DFT results

With r²SCAN, we obtain for the 197Au Mössbauer spectrum of SrNiAuGa2 (space group P4/nmm) a quadrupole splitting (QS) at the Au site of -0.44 mm/s, an EFG V$_{zz}$ (Au) of -4.19 ×10²¹ V/m² and an EFG asymmetry parameter η at the Au site of 0.00. Experimentally, Dy (P63/mmc) has a = 3.591, c = 5.65 Å (hcp (α), 297 K). With HSE, we obtain for hcp Dy a unit-cell parameter a of 3.623 Å and a unit-cell parameter c of 5.798 Å.